With HSE, we obtain for Ge-site Rh in rutile germania (P4_2/mnm) (net spin 2 μB at charge +1 and 1 μB at charge 0) a mass-weighted displacement ΔQ between the charge states (+1/0) of 0.87 amu^½ Å and a largest displacement of an atom between the charge states (+1/0) of 0.04 Å. With HSE06 on r2SCAN+rVV10 geometries, we obtain for polar orthorhombic (Pca21) ZrO2 with Sc on 3.12% of the cation sites and Cl on 1.56% of the anion sites (stress-free, one quasi-random Zr31ScO63Cl cell, uniform polarization reversal through the tetragonal structure) (remark: not checked against measurements) a switching barrier of 51.1 meV per formula unit.